Simulation summary

crystal	space group	theory	mean electron mass [m_e]
ordered NbTe0.5S1.5	Pm, #6	r2SCAN+rVV10	2.90